Computed values

When an O atom (bonded to 2 In and 1 Zn at 1.94 to 2.10 Å) (the higher in coupling of 2 such) in amorphous InGaZnO4 generated with a cooling rate of 3 K/ps (defect-free, melt-quenched sample 3) is calculated with r2SCAN meta-GGA (remark: such values missed their lab check; a learned potential made the glass), the ¹⁷O quadrupolar coupling constant C_Q is 5.79 MHz and the η_Q is 0.47.